FeNi5 (P4/mmm)
functional: PBEsol
elastic tensor component C13: 178.0 GPa
elastic tensor component C33: 323.3 GPa
elastic tensor component C44: 147.8 GPa
maximum site-projected spin moment: 2.572 μ_B
Hill-averaged Poisson ratio: 0.295
longitudinal sound velocity v_l (polycrystalline): 6.291 km s⁻¹